DFT results

crystal; case; functional; remark; result
CH2CCHC* → CHCCHC* + H* on the Ni/Si-terminated NiSi(010) surface (lattice parameters b < a < c); -; optB88-vdW//rev-vdW-DF2; "the same calculation in rev-vdW-DF2 missed its lab check; the surface itself rearranges"; E_a from the adsorbed reactant 1.23 eV
RuH(PF3)3(ads) → RuH(PF3)2(ads) + PF3(ads) on RuAl(100) with Al termination; -; rev-vdW-DF2; "this method missed its lab check; only an estimate, as no saddle converged"; E_a from the adsorbed reactant 0.65 eV
the reaction C6H6* → CHCHCHCHCHCH* on Co(0001); -; RPBE//rev-vdW-DF2; the reactant is unbound in this method, so this means little; E_a from the adsorbed reactant 1.01 eV
cyclo[C(CH2CH3)(SiH3)CHCHCHCH]* decomposition to (EtCp)* and SiH3* over Ni-terminated δ-Ni2Si(100) (indexed with b < a < c); -; optB88-vdW//rev-vdW-DF2; "the same calculation in rev-vdW-DF2 missed its lab check; it probably has a faster way to split"; "E_a from the adsorbed reactant 1.32 eV; transition-state energy referenced to the vapour-phase reactant -1.55 eV"
surface dissociation step NCCN(ad) → 2 CN(ad) on iridium(211); -; RPBE//rev-vdW-DF2; -; E_a from the adsorbed reactant 0.45 eV
the reaction CH3CH2CH2CH3* → CH3CH2CH2CH2* + H* on Ru(10-11); -; rev-vdW-DF2; this method missed its lab check; "E_a from the adsorbed reactant 0.54 eV; transition-state energy referenced to the vapour-phase reactant -0.06 eV"
the reaction HCOOH* → CHOH* + O* on Rh(111) precovered with 6.0 Cl per nm²; 1.01 nm² cell; r²SCAN+rVV10//rev-vdW-DF2; "the same calculation in rev-vdW-DF2 missed its lab check on clean surfaces' barriers; the slab's lower magnetic state isn't used"; "E_a from the adsorbed reactant 1.71 eV; reverse E_a relative to isolated adsorbed products 0.87 eV; transition-state energy referenced to the vapour-phase reactant 0.78 eV; transition-state destabilisation relative to the clean surface, both energies referenced to the gas (positive = less stable) 0.67 eV"
surface reaction Co(CH3CH(CH2)NC(CH3)NCH(CH3)CH3)_ads → Co_ads + CH3CH(CH2)NC(CH3)NCH(CH3)CH3_ads on Co/Si-terminated CoSi(100); -; rev-vdW-DF2; "this method missed its lab check; DFT didn't follow the whole path"; E_a from the adsorbed reactant 1.02 eV
*CH3CH → *CH2CH + *H on the N/Ti-terminated TiN(100) facet; -; r²SCAN+rVV10//rev-vdW-DF2; the same calculation in rev-vdW-DF2 missed its lab check; E_a from the adsorbed reactant 1.14 eV
the reaction SiH2Cl* → SiH2* + Cl* on Co/Si-terminated CoSi2(110); -; rev-vdW-DF2; this method missed its lab check; E_a from the adsorbed reactant 0.49 eV
elementary step CH3C(O)O* + * → CH2C(O)O* + H* on Mo(321); -; RPBE//rev-vdW-DF2; -; E_a from the adsorbed reactant 1.50 eV
Al(CH3)Br(ads) → AlBr(ads) + CH3(ads) on Al3Ti(110) with Al termination; -; r²SCAN+rVV10//rev-vdW-DF2; "the same calculation in rev-vdW-DF2 missed its lab check; the top lies below the separated reactants or products"; E_a from the adsorbed reactant 0.45 eV